First-principles data

BH₂/Ir(111) with 3.1 acac nm⁻² preadsorbed, 1.61 nm² cell, acac: acetylacetonate; rev-vdW-DF2 (remark: the layer rearranges into a lower form than its reference; an adsorbed state may be short-lived; the layer has a lower arrangement that the search missed; the search may have missed a lower arrangement of the layer); shortest adsorbate-to-substrate B–Ir bond distance 2.10 Å; shortest adsorbate-to-substrate H–Ir bond distance 1.64 Å; longest boron-hydrogen bond length in the adsorbate 1.50 Å